First-principles data

Crystal  Symmetry  Case  Method  Remark  Result  experimental value
LuScO3  Pnma, orthorhombic  (0 0 1) surface, thickness t = 10.6 Å  SevenNet-l3i5 (machine-learned potential)  -  surface energy 1.36 J/m²  -
V4AgGaC2  P-6m2  (11-20) surface, 7.2 Å film  HSE12  -  density of states within about 0.2 eV of the Fermi level 0.295 states/eV per atom  -
Bi2O2Se  C2/c, monoclinic  (0 0 1) surface, thickness t = 8.6 Å  GW (G₀W₀@PBEsol)  -  calculated band gap 3.04 eV  -
SrPuO4  R-3m, rhombohedral  neutral Pu_Sr center, 24-atom supercell, referenced to the pure elements  MACE-MPA-0 (machine-learned potential)  -  formation energy -2.65 eV  -
MgSnGe2O6  R3, rhombohedral  -  HISS  -  calculated smallest direct gap 4.763 eV; hole mass (harmonic mean over directions) 0.906 m_e  -
CoPd2  I4/mmm, tetragonal  -  PBEsol+DMFT  -  largest lasting moment of a d shell in the paramagnet 1.862 μB; largest instantaneous moment of a d shell 1.993 μB  -
Rh2O3(II)-type Fe2O3  -  (1 0 0) surface, thickness t = 6.9 Å  LDA  doubtful  work function 5.37 eV  Fe2O3 (R-3c): work function = 5.4 eV
SnGe4S2Te3  Cm  neutral Te vacancy (site 2 of 3), 30-atom cell, from the pure elements  PET-OMAD-S (machine-learned potential)  -  formation energy 1.38 eV  -